DFT results

Q: What does DFT-HSE06 give for the (001) surface of SrHN (Cmcm) (8.1 Å film)?
A: The computed band gap is 2.05 eV.

Q: What does DFT-HSE06 give for a neutral Na vacancy (13-fold site) in Na5GaGe2 (P21/m) (32-atom cell)?
A: The computed widest gap near the Fermi level is 0.330 eV and the computed gap between filled and empty levels is 0.000 eV.

Task: estimate the rVV10 result for a 2D form of AcFBrI (R3m) (3 layers) (remark: doubtful).
Answer: electron affinity 3.31 eV

Q: What does DFT-r2SCAN give for a Zr dopant on a Nb site (Zr<sub>Nb</sub>) in TiNbWO<sub>8</sub> (Amm2) (1 in 4)?
A: The lattice constant a is 3.824 Å, the lattice constant b is 6.616 Å, the lattice constant c is 10.30 Å, the mean distance from the doped site to its 7 nearest neighbours is 2.131 Å and the change in volume per atom is 1.298 %.

Task: estimate the HSE06+D3(BJ) result for Nb<sub>2</sub>Mo<sub>2</sub>O<sub>11</sub> (R-3m).
Answer: computed widest gap near the Fermi level 3.533 eV and computed gap between filled and empty levels 3.533 eV

Q: What does r2SCAN+SOC give for a Ti dopant on a W site (Ti<sub>W</sub>) (next to 12 V and 2 W) in V<sub>13</sub>W<sub>3</sub> (Amm2) (1 in 6)?
A: The substitution energy is 0.42 eV.

Q: What does HISS give for a slab cut parallel to the (10-10) plane of Na<sub>3</sub>Sr<sub>3</sub>Sb<sub>2</sub>Bi (about 14 Å thick (on the ordered crystal's own axes), with Ca for the outermost Sr)?
A: The electron affinity is 2.37 eV.

Q: What does DFT (LDA) give for a (11-20)-oriented CaMgAu<sub>2</sub> surface (R-3m) (9.3 Å film)?
A: The computed band gap is 0.00 eV.